Formula  Symmetry  Method  Softest optical mode frequency at q = 0 (negative if unstable) [cm^-1]
In₃PAs₂  No. 44  SevenNet-0 (machine-learned potential)  57.18